DFT results

Crystal, Symmetry, Case, Functional, Remark, Result, measured
BaPdO3, P63mc, "(11-20) surface, 8.5 Å film", HSE06, -, electron affinity 3.28 eV, -
Li3MgAl4, P-4m2, "neutral Al-on-Li antisite (next to 8 Al, 2 Li and 2 Mg), 32-atom cell", r²SCAN+D3(BJ), doubtful, density of states within about 0.4 eV of the Fermi energy 0.336 states/eV per atom, -
Au₂Cu₁₃, P1̄, "substitutional Hg on the Au site (Hg(Au)), 1 in every 4 substituted", HISS, -, density of states within about 0.4 eV of the Fermi energy 0.219 states/eV per atom, -
TaW₂S₄Se₂, Cm, "2D form, 1-layer", r²SCAN+D3(BJ), -, cleaving energy 0.48 J m-2, -
Pb₂AlNbO₆, Fm3̄m, "substitutional Bi on the Pb site (Bi(Pb)), 1 in every 8 substituted", r²SCAN+rVV10, -, total spin magnetic moment of the cell 1 μB; largest on-site spin moment 0.423 μB, -
CuO2Br, -, "(11-20) film, about 9 Å thick (on the ordered crystal's own axes), with Ni for the outermost Cu", PBEsol, -, calculated VBM–CBM gap 0.00 eV, -
MgHgTe2, Pmn21, "Cd substituting for Hg, 1 in 8", PBEsol, -, ΔE_sub -0.49 eV, -
GaAl₃As₄, R3m, -, MN15, -, calculated widest gap in the density of states around E_F 3.118 eV; calculated E_LUMO − E_HOMO 3.118 eV, "Ga0.25Al0.75As (alloy, F-43m): band gap = 2.0 eV (300 K, indirect, Schottky barrier photoresponse)"
Y₂InGaAl₄, P4/mmm, -, HSE06, -, density of states within about 0.4 eV of the Fermi energy 0.292 states/eV per atom; mixing energy relative to YGaAl₂ and YInAl₂ in the P4/mmm structure 1.068 meV/atom, -
(100) Ir₃RhAl₄ surface, I4/mmm, 8.4 Å thick, r²SCAN+SOC, doubtful: it includes the strain energy of another functional's geometry, surface energy γ 2.07 J m-2, -
(112̄0) Ta₂VC₂ surface, R3̄m, 6.1 Å thick, HISS+SOC, -, calculated VBM–CBM gap 0.00 eV, -
Zr2MoAu, P4/mmm, "neutral Mo-on-Zr antisite, 32-atom cell, from the pure elements", r²SCAN+SOC, -, ΔE_f 1.18 eV, -
AgBO₂, C2/c, -, rev-vdW-DF2, -, heat of formation -1.59 eV atom⁻¹, -
CrAl, Fd-3m, "Mn substituting for Cr, 1 in 16", DSH, doubtful, total spin magnetic moment of the cell 0.489 μB; largest on-site spin moment 4.300 μB, -
(001) BaPtGa surface, P2₁3, 10.2 Å thick, HSE06, -, E_vac − E_F 2.89 eV, -
Ti₂Pd₂InGa, P6̄m2, -, MS1, -, density of states within about 0.4 eV of the Fermi energy 0.665 states/eV per atom, -